Task: estimate the r2SCAN+rVV10 result for CsHgAl2Cl8 (space group R-3).
Answer: effective density of states for holes at T = 300 K 1.1e+21 cm^-3, splitting between the top valence band and the next same-spin band 2.05 eV and E_VBM − E_VBM(opposite spin) 2.04 eV

Task: estimate the r²SCAN result for NaPuO(AsO4) (space group C2/c).
Answer: effective density of states for holes at T = 300 K 8.4e+20 cm^-3, splitting between the top valence band and the next same-spin band 0.21 eV and E_VBM − E_VBM(opposite spin) 1.82 eV